hexagonal EuMgPBr (P6_3mc)
functional: r2SCAN+U, with Eu²⁺ and U = 5 eV
band gap calculated using r²SCAN+U with explicit 4f electrons: 1.80 eV

orthorhombic EuIrPt (Imma)
functional: r2SCAN+U, with Eu²⁺ and U = 5 eV
band gap calculated using r²SCAN+U with explicit 4f electrons: 0.00 eV

monoclinic YbLu2Te4 (C2/m), U: 5, valence: 2
functional: r2SCAN+U, with Yb²⁺ and U = 5 eV
band gap calculated using r²SCAN+U with explicit 4f electrons: 1.05 eV

tetragonal europium hafnate (P-4m2), U: 5, valence: 3
functional: r2SCAN+U, with Eu³⁺ and U = 5 eV
band gap calculated using r²SCAN+U with explicit 4f electrons: 1.01 eV

orthorhombic EuMgF4 (Cmc2_1)
functional: r2SCAN+U, with Eu²⁺ and U = 5 eV
band gap calculated using r²SCAN+U with explicit 4f electrons: 3.04 eV

trigonal Eu2TeBr2 (P-3m1)
functional: r2SCAN+U, with Eu²⁺ and U = 5 eV
band gap calculated using r²SCAN+U with explicit 4f electrons: 2.11 eV

trigonal EuB2O3F2 (P31m)
functional: r2SCAN+U, with Eu²⁺ and U = 5 eV
band gap calculated using r²SCAN+U with explicit 4f electrons: 5.13 eV

NaEuCl3 (R3c)
functional: r2SCAN+U, with Eu²⁺ and U = 5 eV
band gap calculated using r²SCAN+U with explicit 4f electrons: 3.84 eV

tetragonal Ca2Eu3Br4F6 (I4mm), U: 5, valence: 2
functional: r2SCAN+U, with Eu²⁺ and U = 5 eV
band gap calculated using r²SCAN+U with explicit 4f electrons: 3.23 eV

rhombohedral NaEu2BiO6 (R3), U: 5, valence: 3
functional: r2SCAN+U, with Eu³⁺ and U = 5 eV
band gap calculated using r²SCAN+U with explicit 4f electrons: 1.90 eV

orthorhombic EuSbO2I (Cmcm)
functional: r2SCAN+U, with Eu²⁺ and U = 5 eV
band gap calculated using r²SCAN+U with explicit 4f electrons: 2.41 eV

PbFCl-type europium fluorobromide (P4/nmm)
functional: r2SCAN+U, with Eu²⁺ and U = 5 eV
band gap calculated using r²SCAN+U with explicit 4f electrons: 3.35 eV

hexagonal LiEuF3 (P6_3/m)
functional: r2SCAN+U, with Eu²⁺ and U = 5 eV
band gap calculated using r²SCAN+U with explicit 4f electrons: 4.41 eV